half-Heusler niobium iron antimonide (-3% biaxial strain in the (001) plane, other dimensions held) was studied in hybrid DFT (HSE06), where its theoretical smallest direct gap equals 2.144 eV.